{"compound": "LiNS3", "space_group": "R-3c", "method": "GGA-PBE", "remark": "doubtful: it includes the strain energy of another functional's geometry", "formation energy [eV/atom]": 0.08}
{"compound": "Al2As3In4N3", "space_group": "Cm", "method": "PET-MAD-S 1.6 (machine-learned potential)", "formation energy [eV/atom]": -0.38}
{"compound": "Hf2Zr2S4TeSe3", "space_group": "P1", "method": "LDA", "formation energy [eV/atom]": -1.11}
{"compound": "Sn2SiGeSe8", "system": "sheet", "method": "MACE-MPA-0 (machine-learned potential)", "formation energy [eV/atom]": -0.27}